Computed values

According to derived from the RPA on the spins' coupling (on r²SCAN+U's orbitals), CrMoO₃ in R3̄ has an EFM − E_AFM for the lowest antiparallel configuration (RPA) of 298 meV per magnetic atom. At the derived from the RPA on the spins' coupling (on r²SCAN+U's orbitals) level, K₂Na₄Co₂O₅ in P4₂/mnm shows an EFM − E_AFM for the lowest antiparallel configuration (RPA) of 74 meV per magnetic atom. According to derived from the RPA on the spins' coupling (on r²SCAN+U's orbitals), Y₂CuO₄ in Cmce has an EFM − E_AFM for the lowest antiparallel configuration (RPA) of 172 meV per magnetic atom. According to derived from the RPA on the spins' coupling (on r²SCAN+U's orbitals), NaMn₂NS in P4mm has an EFM − E_AFM for the lowest antiparallel configuration (RPA) of 415 meV per magnetic atom. At the derived from the RPA on the spins' coupling (on r²SCAN+U's orbitals) level, AlCr₇O₁₂ in R3 shows an EFM − E_AFM for the lowest antiparallel configuration (RPA) of 49 meV per magnetic atom. At the derived from the RPA on the spins' coupling (on r²SCAN+U's orbitals) level, VOF in P2/m shows an EFM − E_AFM for the lowest antiparallel configuration (RPA) of 64 meV per magnetic atom. According to derived from the RPA on the spins' coupling (on r²SCAN+U's orbitals), Li₆Mn₂ON₂S in P4mm has an EFM − E_AFM for the lowest antiparallel configuration (RPA) of 914 meV per magnetic atom. At the derived from the RPA on the spins' coupling (on r²SCAN+U's orbitals) level, FeCN₃H₆S₂ in P2₁/c shows an EFM − E_AFM for the lowest antiparallel configuration (RPA) of 575 meV per magnetic atom. According to derived from the RPA on the spins' coupling (on r²SCAN+U's orbitals), CaCuO₂ in C2/m (remark: too small to rank the orders) has an EFM − E_AFM for the lowest antiparallel configuration (RPA) of 1 meV per magnetic atom. According to derived from the RPA on the spins' coupling (on r²SCAN+U's orbitals), BeMnO₃ in R3̄ has an EFM − E_AFM for the lowest antiparallel configuration (RPA) of 27 meV per magnetic atom. At the derived from the RPA on the spins' coupling (on r²SCAN+U's orbitals) level, Cr₂O₃ in P6₃22 shows an EFM − E_AFM for the lowest antiparallel configuration (RPA) of 97 meV per magnetic atom.